{"compound": "low-density amorphous InGaZnO₄ (5.53 g/cm³)", "system": "O atom (bonded to 1 In, 1 Ga and 1 Zn; 3.11 Å from the defect) at an O vacancy holding one H (charge -1; as H on metal; the missing O was bonded to 1 In, 1 Ga and 2 Zn; nearest metals Ga at 1.9 Å, Zn at 2.0 Å, In at 2.2 Å, Zn at 2.7 Å and Ga at 3.5 Å)", "method": "LAK on r2SCAN geometries", "remark": "such values missed their lab check; a learned potential made the glass; it may ionize in a larger cell; metals trap two of the electrons, and in HSE06 such forms are almost never as stable as charge +1", "NQCC C_Q for ¹⁷O [MHz]": 4.68}